DFT results

rev-vdW-DF2 predicts that [CH3][N]1[SiH]2[N]([CH3])[C]12[CH3] adsorbed on Ni/Si-terminated NiSi(010) (axes b < a < c) (remark: a pose with a barely broken bond is lower; some starts fell apart, so it may be short-lived) has a Si–C bond length in the adsorbate of 2.33 Å and a d(C–C) in the adsorbate of 1.51 Å.